{"compound": "CH3* → CH2* + H* on Al/Co-terminated CoAl(110)", "method": "r²SCAN+rVV10//rev-vdW-DF2", "remark": "the same calculation in rev-vdW-DF2 missed its lab check; the slab's lower magnetic state isn't used", "E_a from the adsorbed reactant [eV]": 0.43}
{"compound": "α-cristobalite SiO2(101) with 4.9 single silanols per nm²", "system": "reaction O-H* + VOCl3 → O-VOCl2* + HCl (first ligand exchange), 1.63 nm² cell", "method": "transition-state theory on ωB97M-V//r²SCAN+rVV10", "remark": "r2SCAN+rVV10 missed its lab check on barriers", "log₁₀ of the rate of crossing the barrier from the gas, per free site, in s⁻¹, at p = 1 Torr and T = 100 °C": -1.9, "log₁₀ of the rate of crossing the barrier from the gas, per free site, in s⁻¹, at p = 1 Torr and T = 200 °C": -1.5, "log₁₀ of the rate of crossing the barrier from the gas, per free site, in s⁻¹, at p = 1 Torr and T = 300 °C": -1.3, "log₁₀ of the rate of crossing the barrier from the gas, per free site, in s⁻¹, at p = 1 Torr and T = 400 °C": -1.0, "log10 of the rate constant in s⁻¹ from the adsorbed state at 100 °C": 4.6, "log10 of the rate constant in s⁻¹ from the adsorbed state at 200 °C": 6.2}
{"compound": "gas-phase dissociative electron attachment e⁻ + In(EtCp)Me → InMe + EtCp⁻", "method": "PBE0-D3(BJ)//ωB97X-D3(BJ)", "remark": "not checked against measurements", "thermodynamic threshold energy at 0 K [eV]": -0.48}
{"compound": "near-interface regular Zn–O bond, a-HfO2 on a-InGaZn4O7", "system": "0.2 Å into the amorphous HfO2 from interface 1, total charge 0, reaction: Zn-O + H2 → Zn-H + H-O", "method": "r²SCAN", "remark": "one path at one site in one model; an end point may not be fully relaxed; not checked against measurements", "reverse reaction barrier [eV]": 0.99}
{"compound": "reaction ring-C6* → chain-C6* on Al/Ir-terminated IrAl(110)", "system": "chain-C6: a chain of bare carbon atoms, ring-C6: a ring of bare carbon atoms", "method": "rev-vdW-DF2", "remark": "not checked against measurements", "surface reaction energy ΔE, each adsorbate in its own cell [eV]": -0.82}
{"compound": "A-type lanthana", "system": "migration of the Fe_{La}–V_{La} pair, path: the lowest for long-range travel within one plane, charge -3", "method": "r²SCAN", "remark": "a rival form or path lies close; the supercell may bias an open shell's anisotropy; not checked against measurements", "∂E_m/∂ε_biax in the (001) plane, tensile strain positive [meV/%]": 51, "minimum strain derivative of the migration barrier over orientations, uniaxial stress along [100] (tensile strain positive) [meV/%]": -14, "(∂E_m/∂ε)_max over orientations, uniaxial stress along [100], tension positive [meV/%]": 28}
{"compound": "added Al atom in a-Sc2O3", "system": "charge +1, Fermi level at mid-gap, mean over cells' lowest sites", "method": "r²SCAN", "remark": "not checked against measurements; a learned potential made the glass; charge or spin leaves the guest in some cells; the glass settled further in some cells", "E_sol vs. bulk Al [eV]": -1.32, "insertion energy relative to an isolated Al atom [eV]": -4.90}
{"compound": "amorphous oxide of In and Ga in the atomic ratio 1:2", "system": "O atom (bonded to 3 In and 1 Ga at 1.94 to 2.36 Å), defect-free, quenched sample 1", "method": "HSE06 on r²SCAN geometries", "remark": "such values missed their lab check; a learned potential made the glass; the sign means little, as η is near 1", "nuclear quadrupole coupling constant C_Q of ¹⁷O [MHz]": -2.93}
{"compound": "silicon", "system": "complex of the vacancy and F in an interstitial position, charge +1, Cs symmetry, atom: the defect's F, with 1 Si as neighbours", "method": "r²SCAN", "remark": "the structure may be metastable in r2SCAN", "maximum eigenvalue of the atom's 3×3 on-site Hessian block (all other atoms frozen) [eV/Å²]": 21.1, "middle eigenvalue of the on-site force-constant matrix with all other atoms held fixed [eV/Å²]": 1.54, "smallest eigenvalue of the on-site force-constant matrix with all other atoms held fixed [eV/Å²]": 1.45}
{"compound": "reaction Mo((CH3)3CN)* → MoN* + CH3C(CH3)CH3* on Mo/N-terminated β-Mo2N(001)", "method": "harmonic transition-state theory on optB88-vdW//rev-vdW-DF2", "remark": "the same calculation in rev-vdW-DF2 missed its lab check on barriers; the program warned about an electronic state; the barrier may be too low, as DFT didn't follow the whole path", "log10 k_f(200 °C) in s⁻¹": -2.7, "log10 k_f(300 °C) in s⁻¹": 0.1, "log10 k_f(400 °C) in s⁻¹": 2.1}
{"compound": "amorphous phase of In-Ga-Zn-O with 2:3:1 cation stoichiometry", "system": "Ga atom (neighbours O at 1.88, 1.89 and 1.90 Å; nearest metal Ga at 3.02 Å; 2.08 Å from the defect) with the most spin in its sphere at an O vacancy holding two H (charge +1; as H2; the missing O was bonded to 1 In, 2 Ga and 1 Zn; nearest metals Ga at 2.1 Å, Ga at 2.3 Å, In at 2.4 Å, Zn at 2.8 Å and Ga at 3.4 Å)", "method": "LAK on r²SCAN geometries", "remark": "not checked against measurements; a learned potential made the glass; the isotropic part lacks core polarization; this form is never the stable one in HSE06", "isotropic hyperfine parameter for ⁶⁹Ga [MHz]": 2573, "principal hyperfine parameter A_ii(⁶⁹Ga), smallest by absolute value [MHz]": 2500, "principal value of A(⁶⁹Ga) with the second-largest magnitude [MHz]": 2501, "largest-magnitude principal value of the ⁶⁹Ga hyperfine tensor [MHz]": 2719}
{"compound": "reaction of adsorbed Si3H8 with adsorbed Cl to form adsorbed SiH3SiH2SiH2 and adsorbed HCl on the (110) surface of CsCl-structured RuSi terminated by both Ru and Si", "method": "optB88-vdW//rev-vdW-DF2", "remark": "not checked against measurements; an adsorbate has partly split", "surface reaction energy ΔE, each adsorbate in its own cell [eV]": 0.88}
{"compound": "amorphous In-Ga-Zn oxide (In:Ga:Zn = 2:1:1)", "system": "In atom (neighbours O at 2.03, 2.06, 2.23, 2.29, 2.31 and 2.35 Å; nearest metal Zn at 2.99 Å; 2.68 Å from the defect) at interstitial H (charge +1; as a hydroxyl; nearest metals In at 2.7 Å, In at 2.7 Å, In at 2.8 Å, In at 3.2 Å and Ga at 3.4 Å)", "method": "r²SCAN ΔSCF", "remark": "not checked against measurements; a learned potential made the glass; without the cell's charged background, about 0.2 eV higher per unit of positive charge", "In 3d chemical shift in binding energy, referenced to the average of all In sites in the defect-free film [eV]": 0.28}
{"compound": "SiHI3 adsorbed on Si/Ti-terminated C54-TiSi2(131) (axes a < b < c)", "method": "detailed balance with unit sticking on rev-vdW-DF2", "remark": "this method missed its lab check on binding energies; an adsorbate has partly split; some starts fell apart, so it may be short-lived", "log10(k_des/s⁻¹) at 200 °C": -10.6, "log10(k_des/s⁻¹) at 300 °C": -5.9, "log10(k_des/s⁻¹) at 400 °C": -2.6}
{"compound": "fluorine interstitial at the coincident-site interface joining Al3Sc(111) to the O-terminated α-quartz-type SiO2(0001) face", "system": "one solute atom per 0.87 nm², matched at 3:4 surface cells, rotated by 30°, SiO2 strained by 1.7% and 1.7%", "method": "GGA-PBEsol", "remark": "the same calculation in r2SCAN missed its lab check; an idealized interface, with no sites tried inside the SiO2; the partner has distorted; a lower structure may exist; the conductor would break within itself first; the fracture surfaces are metastable; the bare oxygen-rich face may have a lower form", "solute-induced change in the work of separation per solute atom in the Rice-Wang model, solute on the Al3Sc side after fracture (negative = embrittling) [eV]": 0.13}
{"compound": "reaction Mo(C6H6)2* + O* → Mo(cyclo[CCHCHCHCHCH])(C6H6)* + OH* on Mo(110) precovered with 9.1 O per nm²", "system": "1.75 nm² cell", "method": "harmonic transition-state theory on RPBE//rev-vdW-DF2", "remark": "the barrier may be far too high, as the path may not begin at the reactant's lowest pose; may be too fast, as any rise to the separated fragments isn't counted", "base-10 logarithm of the per-site forward rate constant in s⁻¹ at 200 °C and unit coverages": -4.8, "base-10 logarithm of the per-site forward rate constant in s⁻¹ at 300 °C and unit coverages": -1.7, "base-10 logarithm of the per-site forward rate constant in s⁻¹ at 400 °C and unit coverages": 0.5}
{"compound": "gaseous RuF3⁻", "system": "quintet, anion of: ruthenium trifluoride", "method": "ωB97X-D3(BJ)", "ω_1 (harmonic, 6 modes in ascending order) [cm⁻¹]": 58, "ω_2 (harmonic, 6 modes in ascending order) [cm⁻¹]": 61, "ω_3 (harmonic, 6 modes in ascending order) [cm⁻¹]": 121, "ω_4 (harmonic, 6 modes in ascending order) [cm⁻¹]": 461, "ω_5 (harmonic, 6 modes in ascending order) [cm⁻¹]": 464, "ω_6 (harmonic, 6 modes in ascending order) [cm⁻¹]": 482}
{"compound": "reduced-density amorphous InGaZnO4 (ρ = 4.75 g cm⁻³)", "system": "In atom (bonded to 4 O; 3.32 Å from the defect) at interstitial H (charge -1; as a hydroxyl; nearest metals In at 2.5 Å, Zn at 2.6 Å, In at 2.8 Å, Zn at 2.8 Å and Zn at 2.8 Å)", "method": "LAK on r²SCAN geometries", "remark": "such values missed their lab check, which had only other elements; a learned potential made the glass; metals trap two of the electrons, and in HSE06 such forms are almost never as stable as charge +1; includes a lasting rearrangement of the glass", "¹¹⁵In NQCC (C_Q) [MHz]": 375}
{"compound": "amorphous Si3N4 with 4.3 NH2 and 4.3 NH per nm²", "system": "reaction N-H* + Ru(PhEt)(Et-chd) → N-Ru(Et-chd)(PhEt·H)* (Ru(PhEt)(Et-chd) = (1-ethyl-1,4-cyclohexadiene)(ethylbenzene)ruthenium) at a full inhibitor layer of acetic acid (bound by AcOH + NH2* → C2H3O2* + NH3; 4.3 per nm²), less one molecule per cell,, 1.16 nm² cell", "method": "r²SCAN+rVV10", "remark": "not checked against measurements; a spectator ligand has slipped on or left its metal; an unconfirmed saddle; its edge-sharing tetrahedra may be unusually reactive; one patch of a glass that a learned potential made; the slab has a lower form", "TS energy relative to separated reactants [eV]": 1.74, "increase in TS energy caused by the inhibitor, relative to the uninhibited surface, each at its best site [eV]": 0.78}
{"compound": "unsupported (101) nanosheet comprising 3 cationic layers of t-Hf0.5Zr0.5O2 (P42/nmc)", "system": "indexed on a 3.6 × 3.6 × 5.2 Å cell, Hf and Zr in alternate planes, in-plane lattice relaxed, with areas as cut, bare", "method": "LDA on r²SCAN+rVV10 geometries", "remark": "not checked against measurements", "bulk energy difference ΔE, parent phase minus monoclinic (P21/c) phase [meV per cation]": 84.7}
{"compound": "gaseous Mg(OAc)", "system": "name: (acetato)magnesium", "method": "ωB97M-V//ωB97X-D3(BJ)", "Mg(3s) character of the attached electron's orbital at the anion's equilibrium geometry [%]": 79, "O(2p) character of the attached electron's orbital at the anion's equilibrium geometry [%]": 6, "residual weight of the relaxed anion's extra-electron orbital after projecting out the occupied free-atom shells [%]": 13, "rms radius of the anion orbital holding the extra electron after geometry relaxation [Å]": 2.4}
{"compound": "gaseous Ir(PMe3)", "system": "name: (trimethylphosphine)iridium", "method": "B2GP-PLYP-D3(BJ)//ωB97X-D3(BJ)", "remark": "not checked against measurements; a ground state's spin is unsure; more diffuse functions might bind the anion more; the ion is at best metastable", "AEA [eV]": 0.37, "anion VDE [eV]": 0.42}
{"compound": "coincidence interface of Cu(111) with Al-terminated wurtzite AlN(0001)", "system": "matched at 13:9 surface cells, rotated by 13.9°, AlN strained by -2.2% and -2.2%", "method": "GGA-PBEsol", "remark": "the same calculation in r2SCAN missed its lab check; an idealized interface; depends a little on the partner's thickness", "work of adhesion per unit area [J/m²]": 3.38}
{"compound": "P21/c Hf0.5Zr0.5O2 with 12.5% of the cations replaced by Bi, charge-balanced by O vacancies at 3.12% site concentration", "system": "stress-free, one quasi-random Hf14Zr14Bi4O62 cell", "method": "r²SCAN+rVV10", "remark": "not checked against measurements", "energy above the polar orthorhombic phase (Pca2_1) [meV per formula unit]": -6.7}